dissociation of an isolated WHCl$_{3}$ molecule into WCl$_{3}$ and H⁻ upon capture of a free electron
functional: r2SCAN-D4//ωB97X-D3(BJ)
remark: not checked against measurements
thermochemical threshold energy at 0 K: 2.19 eV

clean RuAl(110), Si atom (bonded to 2 C and 2 Cl) of intact adsorbed SiMe2Cl2, adsorbate coverage of 1.00 per nm²
functional: r2SCAN on r2SCAN+rVV10 geometries
remark: at best metastable, as a reacted form is lower
Bader charge of Si (ground state): 2.80 e
Bader charge of Si (with the core hole, counting its charge): 1.82 e
adsorbate's gain of Bader electrons with the core hole (which overstates the charge transfer): 0.65

Ge(100)-2×1 covered by SH and H (one each per dimer), same-side SH arrangement along the dimer row, reaction S-H* + MoO2Cl2 → S-MoO2Cl* + HCl (first ligand exchange), surface supercell of 1.28 nm²
functional: r2SCAN+rVV10
zero-point correction to the activation barrier (from the adsorbed state): -0.10 eV
zero-point correction to the transition-state energy (relative to the separated reactants): -0.06 eV
zero-point correction to the adsorption energy before reaction: 0.04 eV
zero-point correction to the reaction energy (from the separated reactants to the separated products): -0.04 eV

gas-phase reaction FeCp2 + NH3 → FeCp(NH2) + CpH
functional: transition-state theory on ωB97M-V//PBE0-D3(BJ)
remark: not checked against measurements; unsure, as CCSD(T) disagrees; spin-contaminated; the products need a change of spin; the barrier from the reactants' complex may be much higher
log10 of the rate per molecule in s⁻¹ under 100 Pa of the co-reactant (200 °C): -21.8
log10 of the rate per molecule in s⁻¹ under 100 Pa of the co-reactant (300 °C): -17.3
log10 of the rate per molecule in s⁻¹ under 100 Pa of the co-reactant (400 °C): -14.0

Pt(CH$_{2}$CHCH$_{2}$)(ads) → Pt(CH$_{2}$CHCH)(ads) + H(ads) on Si-terminated PtSi(011) (axes b < a < c)
functional: r2SCAN+rVV10//rev-vdW-DF2
remark: this method puts whole depositions too far uphill
reaction energy (each species adsorbed separately): -0.23 eV

the aqueous oxidation of the Si-Si bond of Si(OH)-Si across the dimer of a nine-atom cage cut from Si(100) and capped with H (a cluster model of silicon) by H2O2, 3 further explicit waters, etchant at 1 mol/L, multistep oxidation
functional: ωB97M-V/SMD//B3LYP-D4
remark: this method missed its lab check; in ωB97M-V/SMD it lies below a neighboring minimum, so is no barrier from that side
Gibbs energy of the first transition state relative to the separated reactants (Si-O forms and H transfer, 25 °C): 74.0 kJ/mol

amorphous TiO$_{2}$ surface bearing 4.1 OH groups per nm², reaction O-H* + TiCl4 → O-TiCl3* + HCl at a full inhibitor layer of butanethiol (bound by BuSH + OH* → C4H9S* + H2O; 2.7 per nm²), less one molecule per cell,, lateral cell area 1.46 nm², under 10 Pa of gas
functional: transition-state theory on r2SCAN+rVV10
remark: not checked against measurements; a higher saddle may lie on the way; an unconfirmed saddle; one patch of a glass that a learned potential made; with estimated vibrations
Arrhenius activation energy of the reaction from the adsorbed state (250 °C): 0.90 eV
log10 of the prefactor of the reaction from the adsorbed state in s⁻¹ (250 °C): 13.1
log10 of the rate constant of the reaction from the adsorbed state in s⁻¹ (250 °C): 4.4
log10 of the reaction probability per collision (250 °C): 0.0

InGaZnO4 (space group P2/m), interstitial N, with its cations ordered, net spin 1 μB at charge +2 and 2 μB at charge +1, in a metastable form at charge +2
functional: HSE06
remark: one charge is never the lowest (negative U)
transition level above valence band (+2/+1): 0.73 eV
transition level below conduction band (+2/+1): 2.29 eV